DFT results

a zero-bias MIM junction of FE Hf$_{0.5}$Zr$_{0.5}$O$_2$(001) (Pca2_1) with W(110) on both sides (8 cation planes thick, ordered alloy, bcc W strained to fit the film, abrupt single-domain model, polarization counted from cubic fluorite, with 1/2 O removed and 1/2 F added for each outermost cation at its top interface, polarized toward the top interface) was studied in RPBE on r2SCAN+rVV10 geometries (remark: not checked against measurements; includes any change in the interface's reconstruction), where its energy change from the stoichiometric interface (relative to O2 and F2 at 0 K, uncorrected) equals 0.28 eV per O replaced.